DFT (r2SCAN) predicts that Zr3CSbN in P-3m1 has a lightness (L*) of 82, a CIE 1976 a* coordinate of 1, a colour coordinate b* of 11 and a colour coordinate C* (CIELAB) of 11.